DFT results

| crystal | symmetry | case | method | surface energy [J/m^2] |
|---|---|---|---|---|
| (11-20) α-AlH3 surface | - | 4.4 Å film | PBEsol | 0.7 |
| In2GaAl2As5 | Cm | (010) surface, 4.2 Å film | PET-MAD-S 1.6 (machine-learned potential) | 0.6 |